[HSE06 hybrid DFT] PdNb2Te5Se [Cm] (remark: doubtful: it includes the strain energy of another functional's geometry): alloy formation enthalpy from the C2/m parent compounds PdNb2Se6 and PdNb2Te6 = 5.559 meV per atom
[HSE06 hybrid DFT] PdNb2Te4Se2 [Cm] (remark: doubtful: it includes the strain energy of another functional's geometry): alloy formation enthalpy from the C2/m parent compounds PdNb2Se6 and PdNb2Te6 = 2.396 meV per atom